Experiment gives MgAl2O4 (spinel, Fd-3m) a thermal conductivity of 0.15 W/(cm K) (single crystal, 298 K).
Task: estimate the Boltzmann equation in the hybrid HSE06 result for MgAl₂O₄ (No. 160) (temperature: 300).
Answer: HSE06 lattice thermal conductivity κ_lat at room temperature, averaged over x, y and z 25.28 W/(m·K), lattice contribution to the thermal conductivity at room temperature, minimized over direction (Boltzmann equation, HSE06 hybrid functional) 24.98 W/(m·K), lattice thermal conductivity anisotropy ratio κ_max/κ_min at room temperature (BTE, HSE06) 1.04, mean relative phonon linewidth at room temperature (BTE, HSE06) 0.85 % and HSE06 BTE fraction of phonon thermal conductivity arising from intermode tunneling at room temperature 2.50 %

Q: What does Boltzmann equation in the hybrid HSE06 give for InGa₂AlO₆ (No. 33) (temperature: 300)?
A: The HSE06 lattice thermal conductivity κ_lat at room temperature, averaged over x, y and z is 3.01 W/(m·K), the mean fractional phonon linewidth ⟨Γ/ω⟩ at room temperature from HSE06 is 1.9 % and the HSE06 BTE fraction of phonon thermal conductivity arising from intermode tunneling at room temperature is 18.01 %.

In the lab, NiFe2O4 (inverse spinel, Fd-3m) shows a thermal conductivity of 3.8 W/(m K) (298 K, approximate value).
Q: What does Boltzmann equation in the hybrid HSE06 give for inverse spinel NiFe₂O₄ (No. 91) (temperature: 300) (remark: without scattering by spins)?
A: The HSE06 lattice thermal conductivity κ_lat at room temperature, averaged over x, y and z is 25.17 W/(m·K), the lattice contribution to the thermal conductivity at room temperature, minimized over direction (Boltzmann equation, HSE06 hybrid functional) is 24.59 W/(m·K) and the lattice thermal conductivity anisotropy ratio κ_max/κ_min at room temperature (BTE, HSE06) is 1.07.

Q: What does Boltzmann equation in the hybrid HSE06 give for Cd₃BeSe₄ (No. 121) (temperature: 300)?
A: The HSE06 lattice thermal conductivity κ_lat at room temperature, averaged over x, y and z is 5.7 W/(m·K), the lattice contribution to the thermal conductivity at room temperature, minimized over direction (Boltzmann equation, HSE06 hybrid functional) is 5.29 W/(m·K), the lattice thermal conductivity anisotropy ratio κ_max/κ_min at room temperature (BTE, HSE06) is 1.10, the mean relative phonon linewidth at room temperature (BTE, HSE06) is 0.99 % and the HSE06 BTE fraction of phonon thermal conductivity arising from intermode tunneling at room temperature is 1.71 %.

Q: What does Boltzmann equation in the hybrid HSE06 give for CuGeAsTe (No. 31) (temperature: 300) (remark: without scattering by electrons; metallic, and in good metals electrons carry most of the heat; the lattice part leaves out scattering by electrons, so may be too high)?
A: The HSE06 lattice thermal conductivity κ_lat at room temperature, averaged over x, y and z is 8.73 W/(m·K), the lattice contribution to the thermal conductivity at room temperature, minimized over direction (Boltzmann equation, HSE06 hybrid functional) is 7.67 W/(m·K) and the lattice thermal conductivity anisotropy ratio κ_max/κ_min at room temperature (BTE, HSE06) is 1.39.

Q: What does Boltzmann equation in the hybrid HSE06 give for ordered Mg₀.₈Hg₀.₂S (No. 36) (temperature: 300)?
A: The HSE06 lattice thermal conductivity κ_lat at room temperature, averaged over x, y and z is 4.3 W/(m·K), the lattice contribution to the thermal conductivity at room temperature, minimized over direction (Boltzmann equation, HSE06 hybrid functional) is 2.80 W/(m·K), the lattice thermal conductivity anisotropy ratio κ_max/κ_min at room temperature (BTE, HSE06) is 2.15, the mean relative phonon linewidth at room temperature (BTE, HSE06) is 1.51 % and the HSE06 BTE fraction of phonon thermal conductivity arising from intermode tunneling at room temperature is 7.18 %.

Task: estimate the Boltzmann equation in the hybrid HSE06 result for MgV₃O₇ (No. 62) (remark: without scattering by spins).
Answer: HSE06 lattice thermal conductivity κ_lat at room temperature, averaged over x, y and z 2.61 W/(m·K)

Task: estimate the Boltzmann equation in the hybrid HSE06 result for ordered Mg₀.₂Zn₀.₈Te (No. 82) (temperature: 300).
Answer: HSE06 lattice thermal conductivity κ_lat at room temperature, averaged over x, y and z 14.09 W/(m·K), lattice contribution to the thermal conductivity at room temperature, minimized over direction (Boltzmann equation, HSE06 hybrid functional) 14.04 W/(m·K), lattice thermal conductivity anisotropy ratio κ_max/κ_min at room temperature (BTE, HSE06) 1.00, mean relative phonon linewidth at room temperature (BTE, HSE06) 1.01 % and HSE06 BTE fraction of phonon thermal conductivity arising from intermode tunneling at room temperature 0.85 %

Q: What does Boltzmann equation in the hybrid HSE06 give for weberite Sr₂Sb₂O₇ (temperature: 300)?
A: The HSE06 lattice thermal conductivity κ_lat at room temperature, averaged over x, y and z is 3.6 W/(m·K), the lattice contribution to the thermal conductivity at room temperature, minimized over direction (Boltzmann equation, HSE06 hybrid functional) is 3.12 W/(m·K), the lattice thermal conductivity anisotropy ratio κ_max/κ_min at room temperature (BTE, HSE06) is 1.42, the mean relative phonon linewidth at room temperature (BTE, HSE06) is 2.49 % and the HSE06 BTE fraction of phonon thermal conductivity arising from intermode tunneling at room temperature is 14.02 %.

Q: What does Boltzmann equation in the hybrid HSE06 give for VSiO₃ (No. 148) (temperature: 300) (remark: without scattering by spins)?
A: The HSE06 lattice thermal conductivity κ_lat at room temperature, averaged over x, y and z is 32.8 W/(m·K), the lattice contribution to the thermal conductivity at room temperature, minimized over direction (Boltzmann equation, HSE06 hybrid functional) is 31.65 W/(m·K) and the lattice thermal conductivity anisotropy ratio κ_max/κ_min at room temperature (BTE, HSE06) is 1.05.

Q: What does Boltzmann equation in the hybrid HSE06 give for ZnBeO₂ (No. 33) (temperature: 300)?
A: The HSE06 lattice thermal conductivity κ_lat at room temperature, averaged over x, y and z is 22.63 W/(m·K), the lattice contribution to the thermal conductivity at room temperature, minimized over direction (Boltzmann equation, HSE06 hybrid functional) is 20.34 W/(m·K), the lattice thermal conductivity anisotropy ratio κ_max/κ_min at room temperature (BTE, HSE06) is 1.17, the mean relative phonon linewidth at room temperature (BTE, HSE06) is 0.91 % and the HSE06 BTE fraction of phonon thermal conductivity arising from intermode tunneling at room temperature is 1.72 %.

Q: What does Boltzmann equation in the hybrid HSE06 give for In₃AsP₂ (No. 44) (temperature: 300)?
A: The HSE06 lattice thermal conductivity κ_lat at room temperature, averaged over x, y and z is 46.57 W/(m·K), the lattice contribution to the thermal conductivity at room temperature, minimized over direction (Boltzmann equation, HSE06 hybrid functional) is 45.91 W/(m·K), the lattice thermal conductivity anisotropy ratio κ_max/κ_min at room temperature (BTE, HSE06) is 1.04, the mean fractional phonon linewidth ⟨Γ/ω⟩ at room temperature from HSE06 is 0.7 % and the HSE06 BTE fraction of phonon thermal conductivity arising from intermode tunneling at room temperature is 0.18 %.

Q: What does Boltzmann equation in the hybrid HSE06 give for GaAl₂N₃ (No. 36) (temperature: 300)?
A: The HSE06 lattice thermal conductivity κ_lat at room temperature, averaged over x, y and z is 109.73 W/(m·K), the lattice contribution to the thermal conductivity at room temperature, minimized over direction (Boltzmann equation, HSE06 hybrid functional) is 104.20 W/(m·K), the lattice thermal conductivity anisotropy ratio κ_max/κ_min at room temperature (BTE, HSE06) is 1.10, the mean relative phonon linewidth at room temperature (BTE, HSE06) is 0.28 % and the HSE06 BTE fraction of phonon thermal conductivity arising from intermode tunneling at room temperature is 0.18 %.

Q: What does Boltzmann equation in the hybrid HSE06+D3 give for ordered GdI₀.₅Cl₂.₅ (No. 38) (temperature: 300) (remark: without scattering by spins)?
A: The HSE06 lattice thermal conductivity κ_lat at room temperature, averaged over x, y and z is 1.98 W/(m·K), the lattice contribution to the thermal conductivity at room temperature, minimized over direction (Boltzmann equation, HSE06 hybrid functional) is 0.71 W/(m·K) and the lattice thermal conductivity anisotropy ratio κ_max/κ_min at room temperature (BTE, HSE06) is 4.64.

Task: estimate the Boltzmann equation in the hybrid HSE06 result for MgZn₂BeO₄ (No. 31) (temperature: 300).
Answer: HSE06 lattice thermal conductivity κ_lat at room temperature, averaged over x, y and z 22.18 W/(m·K), lattice contribution to the thermal conductivity at room temperature, minimized over direction (Boltzmann equation, HSE06 hybrid functional) 19.27 W/(m·K), lattice thermal conductivity anisotropy ratio κ_max/κ_min at room temperature (BTE, HSE06) 1.25, mean relative phonon linewidth at room temperature (BTE, HSE06) 0.80 % and HSE06 BTE fraction of phonon thermal conductivity arising from intermode tunneling at room temperature 1.00 %